Simulation summary

reactant-side complex (gas-phase protolysis, NbF5 + H2O2 → Nb(OOH)F4 + HF), singlet state | ωB97X-D3(BJ) | distance between the Nb and F atoms whose bond is broken in the reaction: 1.90 Å | bond order (Mayer) of the Nb–F bond broken on going from reactants to products: 0.83 | distance between the H and O atoms whose bond is broken in the reaction: 0.98 Å | bond order (Mayer) of the H–O bond broken on going from reactants to products: 0.94 | r_Nb–O (bond formed during the reaction): 2.33 Å | Nb-O Mayer bond order (bond formed by the reaction): 0.34
exit-channel complex of the gas-phase NbF5 + AlI3 → NbF4I + AlFI2 ligand exchange, singlet state | ωB97X-D3(BJ) | distance between the Nb and F atoms whose bond is broken in the reaction: 2.15 Å | bond order (Mayer) of the Nb–F bond broken on going from reactants to products: 0.33 | distance between the Al and I atoms whose bond is broken in the reaction: 5.12 Å | bond order (Mayer) of the Al–I bond broken on going from reactants to products: 0.00 | r_Nb–I (bond formed during the reaction): 2.58 Å | Nb-I Mayer bond order (bond formed by the reaction): 1.33